Computed values

crystal & space group & system & method & calculated band gap [eV] \\
\hline
beta-Y2Si2O7 & C2/m & ε_biax = -0.75% in the (100) plane & HSE06@PBE & 6.7 \\